Simulation summary

Within PBEsol, polar orthorhombic (Pca21) Hf0.5Zr0.5O2 with Ce on 6.25% of the cation sites ((111) film, -1% biaxial strain, Hf15Zr15Ce2O64 SQS cell, homogeneous polarization switching via Pbcm with O crossing the cation planes) (remark: not checked against measurements) is found to have a polarization switching barrier of 144.3 meV per formula unit, an energy difference between the reversed and initial states at fixed dopant positions of 3.0 meV per formula unit and a half the switched polarization along c of 67.6 μC/cm2.
Within HSE06 on r2SCAN+rVV10 geometries, wurtzite AlN containing 6.25 at.% boron relative to total cations (zero stress, one Al45B3N48 SQS supercell, coherent switching path through the planar layered-hexagonal structure) (remark: not checked against measurements) is found to have a polarization switching barrier of 264.5 meV per formula unit.
Within r2SCAN, polar orthorhombic (Pca21) ZrO2 with Sn on 12.5% of the cation sites (stress-free, one Zr28Sn4O64 SQS, homogeneous ferroelectric reversal, oxygen shifting across the cation planes via the Pbcm phase) (remark: not checked against measurements) is found to have a polarization switching barrier of 145.5 meV per formula unit, an energy difference between the reversed and initial states at fixed dopant positions of 0.3 meV per formula unit and a half the switched polarization along c of 75.4 μC/cm2.
polar orthorhombic (Pca21) HfO2 with Gd on 12.5% of the cation sites and compensating vacancies on 3.12% of the O sites (σ = 0, Hf28Gd4O62 SQS (one configuration), homogeneous P reversal through P4_2/nmc) was studied in PBEsol (remark: not checked against measurements), where its polarization switching barrier equals 39.5 meV per formula unit, its energy difference between the reversed and initial states at fixed dopant positions equals 36.4 meV per formula unit and its half the switched polarization along c equals 37.3 μC/cm2.
Within r2SCAN+rVV10, wurtzite AlN containing 8.33 at.% lutetium relative to total cations ((0001) thin film, in-plane biaxial strain +3%, one Al44Lu4N48 quasirandom supercell, homogeneous ferroelectric switching along the path through the planar h-BN-like configuration) (remark: not checked against measurements) is found to have a polarization switching barrier of 195.5 meV per formula unit, an energy difference between the reversed and initial states at fixed dopant positions of 0.3 meV per formula unit and a half the switched polarization along c of 112.9 μC/cm2.
wurtzite AlN containing 25 at.% lanthanum relative to total cations (stress-free, one Al36La12N48 SQS, most favourable unconstrained ferroelectric reversal path identified in a cell of 48 f.u.) was studied in r2SCAN+rVV10 (remark: not checked against measurements), where its polarization switching barrier equals 51.6 meV per formula unit.
wurtzite Al0.67Sc0.33N containing 2.08 at.% lutetium relative to total cations (stress-free, one Al31Sc16LuN48 SQS, most favourable unconstrained ferroelectric reversal path identified in a cell of 48 f.u.) was studied in HSE06 on r2SCAN+rVV10 geometries (remark: not checked against measurements), where its polarization switching barrier equals 60.2 meV per formula unit.
polar orthorhombic (Pca21) ZrO2 with Ti on 6.25% of the cation sites (ε = +2% (biaxial), (111) film, Zr30Ti2O64 SQS supercell, uniform P reversal, spacer and polar layers trading places) was studied in LDA (remark: not checked against measurements), where its polarization switching barrier equals 22.2 meV per formula unit, its energy difference between the reversed and initial states at fixed dopant positions equals 0.0 meV per formula unit and its half the switched polarization along c equals 48.5 μC/cm2.
Within LDA, polar orthorhombic (Pca21) Hf0.5Zr0.5O2 with Mg on 3.12% of the cation sites and compensating vacancies on 1.56% of the O sites ((001)-oriented film at -2% epitaxial strain, biaxial, one Zr16Hf15MgO63 special quasirandom structure, uniform switching through the t-phase) (remark: not checked against measurements) is found to have a polarization switching barrier of 42.1 meV per formula unit, an energy difference between the reversed and initial states at fixed dopant positions of 11.9 meV per formula unit and a half the switched polarization along c of 56.8 μC/cm2.
Within HSE06 on r2SCAN+rVV10 geometries, GaN (wurtzite), Mg content 8.33% and Ti content 8.33% of cation sites (stress-free, one Ga40Mg4Ti4N48 SQS, most favourable unconstrained ferroelectric reversal path identified in a cell of 48 f.u.) (remark: not checked against measurements) is found to have a polarization switching barrier of 93.8 meV per formula unit.
Within r2SCAN, polar orthorhombic (Pca21) Hf0.5Zr0.5O2 with B on 12.5% of the cation sites and compensating vacancies on 3.12% of the O sites (stress-free, one Hf14Zr14B4O62 SQS, homogeneous ferroelectric reversal, oxygen shifting across the cation planes via the Pbcm phase) (remark: not checked against measurements) is found to have a polarization switching barrier of 228.7 meV per formula unit, an energy difference between the reversed and initial states at fixed dopant positions of -6.8 meV per formula unit and a half the switched polarization along c of 79.8 μC/cm2.
Within r2SCAN, wurtzite AlN containing 8.33 at.% gadolinium relative to total cations ((0001) film, in-plane biaxial strain -1%, a single quasi-random Al44Gd4N48 configuration, best (lowest) unconstrained path found for reversing P in 48 f.u.) (remark: not checked against measurements) is found to have a polarization switching barrier of 67.5 meV per formula unit.
polar orthorhombic (Pca21) ZrO2 with Ba on 3.12% of the cation sites and compensating vacancies on 1.56% of the O sites ((111) film, in-plane biaxial strain +1%, a single quasi-random Zr31BaO63 configuration, best (lowest) unconstrained path found for reversing P in 32 f.u.) was studied in r2SCAN+rVV10 (remark: not checked against measurements), where its polarization switching barrier equals 44.8 meV per formula unit.
polar orthorhombic (Pca21) HfO2 with Sc on 6.25% of the cation sites and compensating vacancies on 1.56% of the O sites (σ = 0, Hf30Sc2O63 SQS (one configuration), homogeneous P reversal through P4_2/nmc) was studied in r2SCAN (remark: not checked against measurements), where its polarization switching barrier equals 67.4 meV per formula unit, its energy difference between the reversed and initial states at fixed dopant positions equals 5.9 meV per formula unit and its half the switched polarization along c equals 48.7 μC/cm2.
Within HSE06 on r2SCAN+rVV10 geometries, polar orthorhombic (Pca21) HfO2 with Y on 6.25% of the cation sites and F on 3.12% of the anion sites (stress-free, one Hf30Y2O62F2 SQS, homogeneous ferroelectric reversal, oxygen shifting across the cation planes via the Pbcm phase) (remark: not checked against measurements) is found to have a polarization switching barrier of 189.5 meV per formula unit.
o-HfO2 (Pca21) with 12.5 cation % Al filled layer by layer into adjacent cation planes stacked along [001] and compensating vacancies at 3.12% of the O positions (stress-free Hf28Al4O62 supercell, uniform polarization switching with interchange of the polar and nonpolar layers) was studied in r2SCAN (remark: not checked against measurements), where its polarization switching barrier equals 44.3 meV per formula unit, its energy difference between the reversed and initial states at fixed dopant positions equals 31.6 meV per formula unit and its half the switched polarization along c equals 33.4 μC/cm2.